Computed values

DD-RSH-CAM run on ordered Rb0.5Na0.5CdP in P4mm finished: theoretical band gap = 0.9 eV